Simulation summary

compound, space group, case, functional, remark, result
Mg2Cd4S5Se, P3m1, "indium on the magnesium site (In_Mg) (next to 1 S and 3 Se), 1-in-6 replacement", DFT (PBE), "doubtful: the moment doesn't fit the electron count, so bands are partly filled on this k-mesh", net spin magnetization integrated over the cell 0.778 μB; largest local spin magnetic moment μ_spin 0.177 μB
CsKPtC2, P3m1, -, DFT (PBE), -, theoretical density 4.695 g/cm3; mean NN distance 2.201 angstrom; avg. distance from Cs to its 15 NNs 3.727 angstrom; avg. distance from K to its 15 NNs 3.742 angstrom
2H-silver cobalt oxide, P63/mmc, "germanium on the cobalt site (Ge_Co), 1-in-8 replacement", DFT (PBEsol), -, "unit cell dimension a 2.856 angstrom; unit-cell parameter c 12.32 angstrom; ⟨dNN⟩ (dopant site, 6-fold coordination) 1.921 angstrom; per-atom volume change ΔV/V0 1.721 %"
FeCo(11-20), P-6m2, 8.5 Å slab, DFT (PBEsol), doubtful, γ_surf 3.8 J m-2
Cd3MgZn2S4Se2, P3m1, -, DFT-LDA, -, heat of formation -0.8 eV atom⁻¹
B2NP(11-20), P3m1, 7.2 Å slab, DFT (PBE), -, calculated energy gap 1.0 eV
W2MoReSeS7, -, freestanding sheet, DFT (PBEsol), -, heat of formation -0.7 eV atom⁻¹
gamma-pentatantalum trisilicide, -, "neutral silicon vacancy (V_Si), Ta-rich limit, 32-atom supercell", DFT (PBE), doubtful: it includes the strain energy of another functional's geometry, defect formation energy 1.9 eV
2H-MoS2, P63/mmc, "Cl substituting for S, under +1.5% of biaxial strain in the (0001) plane, 1 in 16", PBE+D3(BJ), -, ΔE_sub 1.2 eV
Co2Ni3(001), Immm, 18.4 Å slab, DFT (PBEsol), -, mean NN distance 2.401 angstrom; extent of the slab's atomic coordinates along the surface normal 16.93 angstrom; min. internuclear distance 2.353 angstrom
Pt2GeSi, P21, "(001) surface, 16.3 Å film", DFT (PBEsol), -, γ_surf 0.9 J m-2
AgAuF4 (silver tetrafluoroaurate), I4/mcm, "neutral fluorine vacancy (V_F), periodic cell with 24 atoms", DFT (PBEsol), -, net spin magnetization integrated over the cell 1 μB; largest local spin magnetic moment μ_spin 0.427 μB
SnGeSi6, Amm2, -, PET-OMat-S (machine-learned potential), -, atomic volume 22 A^3/atom
Mg2ZnO3(11-20), P-3m1, 7.5 Å slab, PBE+D3, doubtful: it includes the strain energy of another functional's geometry, γ_surf 2.4 J m-2
MnP-type CrP, Pnma, "Mn substituting for Cr, 1 in 16", r2SCAN meta-GGA, doubtful: it includes the strain energy of another functional's geometry, ΔE_sub 0.1 eV
GeSn2N4, Pm, -, GLLB-SC, doubtful, orientationally averaged effective hole mass (harmonic average) 2.045 mₑ
In3GaSe4, P3m1, "neutral In vacancy (site 3 of 3), 32-atom cell", PBE+D3(BJ), "doubtful: the moment doesn't fit the electron count, so bands are partly filled on this k-mesh", net spin magnetization integrated over the cell 0.555 μB; largest local spin magnetic moment μ_spin 0.027 μB
Ge11Si3, P1, "neutral silicon interstitial (Si_i), periodic cell with 42 atoms", r2SCAN meta-GGA, -, calculated max. energy gap near EF 0.599 eV; calculated HOMO-LUMO energy gap ΔEHL 0.000 eV
monoclinic lanthanum tantalate, -, "molybdenum on the tantalum site (Mo_Ta), 1-in-4 replacement", LDA+U, -, calculated max. energy gap near EF 1.390 eV; calculated HOMO-LUMO energy gap ΔEHL 1.197 eV
InTe (indium monotelluride), R3m, "freestanding sheet, 3-layer", r2SCAN meta-GGA, doubtful, IP 5.0 eV
2H-WSSe, -, "freestanding sheet, 1L", DFT (PBE), doubtful, CBM depth below vacuum 3.2 eV
cubic aluminium fluoride, -, "neutral aluminum vacancy (V_Al), Al-rich limit, 32-atom supercell", PBEsol+D3(BJ), doubtful: it includes the strain energy of another functional's geometry, defect formation energy 18.0 eV
TiSi2 (titanium disilicide), C2/c, "aluminum on the silicon site (Al_Si) (12-fold site), 1-in-20 replacement", DFT (PBEsol), -, ΔE_sub 0.2 eV
CaMn2P2(11-20), P-3m1, 3.7 Å slab, DFT (PBEsol), -, γ_surf 1.4 J m-2